Simulation summary

| formula | space group | functional | result |
|---|---|---|---|
| scandium rhenium oxide (ScRe₂O₆) | P2₁/c | r2SCAN | C11 397 GPa; C12 173 GPa; C13 156 GPa; C22 323 GPa; C23 231 GPa; C33 432 GPa |
| chromium niobium oxide (CrNb₂O₆) | C2/c | r2SCAN+U | C44 62.6 GPa; C55 65.5 GPa; C66 6.3 GPa; C15 7.1 GPa; C25 -8.3 GPa; C35 15.3 GPa |
| Mg8RhAg2 | Immm | r2SCAN | C11 102 GPa; C12 38.1 GPa; C13 46.2 GPa; C22 82.8 GPa; C23 50.5 GPa; C33 73.5 GPa |
| monoclinic erbium oxyhydroxide | - | r2SCAN | C44 50.8 GPa; C55 64.0 GPa; C66 94.0 GPa; C15 6.3 GPa; C25 11.2 GPa; C35 -11.1 GPa |
| brownmillerite barium indate | - | r2SCAN | C44 40.9 GPa; C55 43.4 GPa; C66 47.2 GPa |
| lanthanum palladium oxide (La₂PdO₅) | I4/m | r2SCAN | C16 -12.7 GPa |
| Y₃Mg₃Ag₂Zn intermetallic | P6̄2m | r2SCAN | C11 87.1 GPa; C12 38.0 GPa; C13 55.5 GPa; C33 73.8 GPa; C44 42.9 GPa |
| Sr₅CaAg₂ intermetallic | Immm | r2SCAN | C44 10.3 GPa; C55 13.9 GPa; C66 7.0 GPa |
| titanium niobium arsenide (TiNb₂As) | I4̄ | r2SCAN | C11 226 GPa; C12 172 GPa; C13 116 GPa; C33 316 GPa; C44 64.4 GPa; C66 79.4 GPa |
| Pt5AlGe | P4/mmm | r2SCAN | C11 309 GPa; C12 200 GPa; C13 170 GPa; C33 305 GPa; C44 97.8 GPa; C66 118 GPa |
| VSe | P63/mmc | r2SCAN | C11 130 GPa; C12 50.7 GPa; C13 63.8 GPa; C33 140 GPa; C44 81.1 GPa |
| Pd₈InBi₂ intermetallic | Immm | r2SCAN | C44 47.6 GPa; C55 52.2 GPa; C66 52.5 GPa |
| RhCu₄Zn₅ intermetallic | P4/mmm | r2SCAN | C11 163 GPa; C12 136 GPa; C13 131 GPa; C33 175 GPa; C44 96.1 GPa; C66 105 GPa |
| SrCoZn₃ intermetallic | Pm3̄m | r2SCAN | C11 164 GPa; C12 15.2 GPa; C44 13.0 GPa |
| Ba₅Sr₅Bi₆ intermetallic | Amm2 | r2SCAN+rVV10 | C44 23.6 GPa; C55 14.4 GPa; C66 16.2 GPa |
| silver cadmium aluminum oxide (AgCd₂AlO₄) | I4̄2m | r2SCAN | C11 146 GPa; C12 118 GPa; C13 104 GPa; C33 109 GPa; C44 29.3 GPa; C66 34.4 GPa |
| VP₃O₉ (vanadium(III) metaphosphate) | Cc | r2SCAN+U | C46 4.0 GPa |
| C₁₂H₈CdN₄O₂ | P2₁/c | r2SCAN+rVV10 | C46 15.2 GPa |
| Zr4Pd3Pt | Pm | r2SCAN | C11 202 GPa; C12 152 GPa; C13 141 GPa; C22 214 GPa; C23 121 GPa; C33 161 GPa |
| sodium erbium chloride (NaErCl₄) | P2/c | r2SCAN+rVV10 | C46 -0.9 GPa |
| C₁₂H₁₈Dy₂N₂NiO₂₀ | P1̄ | r2SCAN+U+rVV10 | C24 -1.2 GPa; C25 -1.7 GPa; C26 -1.2 GPa; C34 1.3 GPa; C35 -17.4 GPa; C36 -4.8 GPa |
| Na₆P₄O₁₀·4H₂O | P1̄ | r2SCAN | C11 73.1 GPa; C12 30.4 GPa; C13 21.7 GPa; C22 68.3 GPa; C23 25.8 GPa; C33 75.6 GPa |
| magnesium silicide (MgSi) | P2₁/m | r2SCAN | C46 -3.1 GPa |
| C14H22O8P2S2 | P-1 | r2SCAN+rVV10 | C45 -0.6 GPa; C46 1.2 GPa; C56 1.0 GPa |